First-principles data

Q: What does GGA-PBEsol give for Zn substituting for Li in Li6CoCl8 (I4/mmm) (1 in 12) (remark: doubtful)?
A: The DOS within ~0.4 eV of E_F is 0.172 states/eV per atom and the near-E_F spin polarization is -99.90 %.

Task: estimate the PBE+D3(BJ) result for a two-dimensional (2D) nanosheet of HfSeTe (P2/m) (1-layer-thick film).
Answer: work function Φ 4.85 eV

Q: What does GGA-PBE give for the (112̄0) Ga₃PAsSb surface (P3m1) (4.1 Å slab)?
A: The computed band gap is 1.55 eV.

Q: What does GGA-PBE give for a neutral Ta vacancy in ZrTaC2 (P4/mmm) (32-atom cell)?
A: The mean outward NN displacement Δr around the defect is 0.119 Å and the largest displacement of a host atom is 0.153 Å.

Q: What does GGA-PBEsol give for the (112̄0) Ga₂NAs surface (P3m1) (3.6 Å slab)?
A: The electron affinity is 3.28 eV.

Task: estimate the rev-vdW-DF2 result for a two-dimensional (2D) nanosheet of MnTiSe₃ (R3m) (2-layer) (remark: not the ground state).
Answer: magnetic moment 0.94 Bohr magnetons per atom

Q: What does GGA-PBE give for Ta₅NbC₂N (P1)?
A: The mean atomic volume is 13.8 A^3/atom.

Q: What does GGA-PBEsol give for the (100) surface of FePtPd2Ni2 (C2) (8.7 Å film)?
A: The DOS within ~0.2 eV of E_F is 1.145 states/eV per atom, the near-E_F spin polarization is -60.87 % and the max. atomic spin moment m_s is 3.129 μB.

Task: estimate the r²SCAN result for ZrMn₄Al₈ (I4/mmm).
Answer: DOS within ~0.4 eV of E_F 0.534 states/eV per atom

Q: What does r²SCAN give for the (110) surface of Ti2HfCN2 (I4/mmm) (4.4 Å film)?
A: The work function Φ is 2.59 eV.

Task: estimate the r²SCAN result for the Sᵢ× defect in galena (lead monosulfide) (Pb-rich limit, 32-atom supercell) (remark: doubtful: it includes the strain energy of another functional's geometry).
Answer: formation enthalpy 2.98 eV

Task: estimate the DFT-LDA result for the (0001) corundum-type dititanium trioxide surface (4.7 Å slab).
Answer: work function Φ 3.63 eV
Experiment gives Ti2O3 (R-3c) a work function of 3.9 eV (single crystal, (10-12) face, UHV cleaved).